Simulation summary

Calculations on Pb-doped GaN (P63mc, 1.39% of Ga sites substituted, 6.1×10²⁰ cm⁻³) (neutral dopants on a regular lattice, r2SCAN cell of the dopant-free crystal, SOC off) with TASK on r2SCAN geometries (remark: not checked against measurements) yield a shift of the valence band edge on doping (aligned at the host's cores) of 0.001 eV, a spectral weight kept by the valence band edge of 98 %, a share of the valence band edge on Pb of 0.3 % and a spin splitting of the valence band edge (minority minus majority) of 0.024 eV.
Calculations on the F-43m InAs host with chlorine incorporated at 3.12% of the arsenic lattice positions (5.6×10²⁰ cm⁻³) (periodic array of neutral dopants, at the undoped r2SCAN+rVV10 lattice, site symmetry mm2, no spin-orbit coupling) with TASK on r2SCAN geometries (remark: not checked against measurements; the host is distorted throughout the cell) yield a shift of the valence band edge on doping (aligned at the host's cores) of -0.049 eV, a spectral weight kept by the valence band edge of 87 %, a share of the valence band edge on Cl of 0.7 %, a shift of the conduction band edge on doping (aligned at the host's cores) of 0.235 eV, a spectral weight kept by the conduction band edge of 73 % and a share of the conduction band edge on Cl of 0.7 %.
With HSE06 on r2SCAN geometries, we obtain for β-Ga2O3 (C2/m) with substitutional Pb_Ga at a concentration of 3.2×10²¹ cm⁻³ (8.33% of Ga sites) (periodic neutral impurity centers of C1h symmetry, 6 O in the first coordination shell, pristine r2SCAN lattice vectors, non-SOC calculation) (remark: not checked against measurements) a shift of the valence band edge on doping (aligned at the host's cores) of -0.029 eV, a spectral weight kept by the valence band edge of 77 %, a share of the valence band edge on Pb of 0.6 % and a spin splitting of the valence band edge (minority minus majority) of 0.088 eV.
With LAK on r2SCAN geometries, we obtain for Be-doped ZnO (P63mc, 1.39% of Zn sites substituted, 5.9×10²⁰ cm⁻³) (neutral dopants on a regular lattice, r2SCAN cell of the dopant-free crystal, SOC off) (remark: not checked against measurements) a shift of the valence band edge on doping (aligned at the host's cores) of -0.024 eV, a spectral weight kept by the valence band edge of 97 %, a share of the valence band edge on Be of 0.0 %, a shift of the conduction band edge on doping (aligned at the host's cores) of 0.006 eV, a spectral weight kept by the conduction band edge of 100 % and a share of the conduction band edge on Be of 0.4 %.
Calculations on 2H-WS2:Hf (P63/mmc, [Hf] = 7.7×10²⁰ cm⁻³, 4.17% of W sites) (neutral dopants periodically arranged in the layered bulk, cell fixed to the undoped r2SCAN+rVV10 one, spin-orbit interaction omitted) with r2SCAN on r2SCAN+rVV10 geometries (remark: not checked against measurements; its carriers just fill a band of the ordered array, and might be free in a random alloy) yield a shift of the valence band edge on doping (aligned at the host's cores) of 0.137 eV, a spectral weight kept by the valence band edge of 89 %, a share of the valence band edge on Hf of 3.2 %, a shift of the conduction band edge on doping (aligned at the host's cores) of 0.049 eV, a spectral weight kept by the conduction band edge of 95 % and a share of the conduction band edge on Hf of 0.4 %.
With TASK on r2SCAN geometries, we obtain for MgZnO2 (space group 26, Pmc2₁) with an Si concentration of 6.6×10²⁰ cm⁻³ on Zn sites (3.12% of them) (non-SOC calculation, ordered alloy host at its undoped r2SCAN lattice constants, periodic neutral impurity array) (remark: not checked against measurements) a shift of the valence band edge on doping (aligned at the host's cores) of 0.020 eV, a spectral weight kept by the valence band edge of 89 %, a share of the valence band edge on Si of 0.0 %, a shift of the conduction band edge on doping (aligned at the host's cores) of -0.145 eV, a spectral weight kept by the conduction band edge of 98 % and a share of the conduction band edge on Si of 0.7 %.
With HSE06 on r2SCAN geometries, we obtain for InSb (F-43m) with Sn on 3.12% of the In sites (4.5×10²⁰ cm⁻³) (periodic array of neutral dopants, at the undoped r2SCAN+rVV10 lattice, no spin-orbit coupling) (remark: not checked against measurements) a shift of the valence band edge on doping (aligned at the host's cores) of -0.037 eV, a spectral weight kept by the valence band edge of 100 %, a share of the valence band edge on Sn of 0.5 %, a shift of the conduction band edge on doping (aligned at the host's cores) of -0.121 eV, a spectral weight kept by the conduction band edge of 93 % and a share of the conduction band edge on Sn of 3.5 %.
With r²SCAN, we obtain for GaAs (F-43m) with Tl on 1.56% of the Ga sites (3.4×10²⁰ cm⁻³) (periodic array of neutral dopants, at the undoped r2SCAN lattice, no spin-orbit coupling) (remark: not checked against measurements) a shift of the valence band edge on doping (aligned at the host's cores) of 0.018 eV, a spectral weight kept by the valence band edge of 98 %, a share of the valence band edge on Tl of 0.9 %, a shift of the conduction band edge on doping (aligned at the host's cores) of -0.004 eV, a spectral weight kept by the conduction band edge of 100 % and a share of the conduction band edge on Tl of 0.9 %.